Simulation summary

We ran PBEsol+SOC on In$_2$Co$_2$Ir$_2$ZrHf (P-4m2) and found that its net magnetic moment μ is 0.25 μ_B/atom.
When FeCoAl (I4mm) (on the lattice of FeCoGa) is calculated with BEEF-vdW, the net magnetic moment μ is 1.20 μ_B/atom.
We ran PBEsol on Ca8CoNi3 (Pm) and found that its net magnetic moment μ is 0.01 μ_B/atom.
We ran HSE06 on AlCoIrMn (P4/nmm) and found that its net magnetic moment μ is 1.30 μ_B/atom.
We ran r2SCAN on Co6BGa2 (P-62m) (spins ferromagnetic) and found that its net magnetic moment μ is 0.98 μ_B/atom.
We ran PBEsol+SOC on Ni2SiO4 (Fd-3m) and found that its net magnetic moment μ is 0.57 μ_B/atom.
We ran HSE12 on Cu$_3$Ni$_6$Ru$_4$Co$_2$ (C2/m) (uniaxial strain ε = -2.25% along [010]) and found that its net magnetic moment μ is 0.87 μ_B/atom.
When Au$_3$Cr$_5$ (P4/mmm) is calculated with PBEsol+SOC (remark: doubtful: the run may have ended in a false, metastable or unconverged electronic or spin state), the net magnetic moment μ is 0.38 μ_B/atom.
We ran LDA on MnCoSn2 (P6/mmm) (spins 120° order) and found that its net magnetic moment μ is 0.00 μ_B/atom.
We ran r2SCAN on Mn$_3$CoFe$_2$ (P2/m) (ε$_{biax}$ = -1% in the (010) plane) (remark: doubtful) and found that its net magnetic moment μ is 0.00 μ_B/atom.
We ran LDA on Ir$_{13}$Fe$_3$ (Amm2) and found that its net magnetic moment μ is 0.36 μ_B/atom.
We ran PBEsol on FeKO$_3$ (R-3) and found that its net magnetic moment μ is 0.00 μ_B/atom.
We ran r2SCAN on tetragonal neodymium cuprate (I4/mmm, #139) and found that its net magnetic moment μ is 0.82 μ_B/atom.
We ran HSE06 on Co$_3$Fe (Pm-3m) (lattice parameters set to TiCo$_3$ values) and found that its net magnetic moment μ is 2.19 μ_B/atom.
When Cu$_{10}$Pd$_4$CoFe (C2/m) (lattice parameters set to FeCoPd$_4$Ni$_{10}$ values) is calculated with HSE12s, the net magnetic moment μ is 0.35 μ_B/atom.
We ran LMBJ on CuAs$_2$O$_6$ (P-1) (uniaxial strain ε = -0.8% along [010]) and found that its net magnetic moment μ is 0.11 μ_B/atom.
We ran r2SCAN on Ni$_4$Pt$_2$FeMn (Pmm2) and found that its net magnetic moment μ is 1.33 μ_B/atom.
When Rh$_5$Co$_3$ (P4/mmm) (lattice parameters set to Co$_3$Pd$_5$ values) is calculated with r2SCAN, the net magnetic moment μ is 1.41 μ_B/atom.
When Al$_2$InVBa$_2$S$_8$ (P-42m) (lattice parameters set to Sr$_2$VInAl$_2$S$_8$ values) is calculated with r²SCAN+rVV10, the net magnetic moment μ is 0.14 μ_B/atom.
When NiFe$_2$B (I-4) (uniaxial strain ε = +1% along [001]) is calculated with BEEF-vdW, the net magnetic moment μ is 1.18 μ_B/atom.
We ran r2SCAN on Pt$_2$VGe (I4/mmm) (lattice parameters set to VNi$_2$Ge values) and found that its net magnetic moment μ is 0.35 μ_B/atom.
When tetragonal UPdBi₂ (No. 129) is calculated with mBEEF, the net magnetic moment μ is 0.00 μ_B/atom.
We ran v2-sregTM on Re$_3$Se$_2$Te$_4$ (P-6m2) and found that its net magnetic moment μ is 0.26 μ_B/atom.
When Ni$_2$Np (R-3m) is calculated with PBEsol+SOC, the net magnetic moment μ is 0.00 μ_B/atom. In experiments on Ni2Np (cubic Laves phase (MgCu2 type), Fd-3m), the saturation moment per atom is 0.333 μB (magnetization).